DFT results

Q: What does revPBE give for a rhombohedral ordered Na₀.₅K₀.₅Cl(112̄0) slab [R3̄m, no. 166] (film thickness 6.4 Å)?
A: The CBM depth below vacuum is 1.5 eV.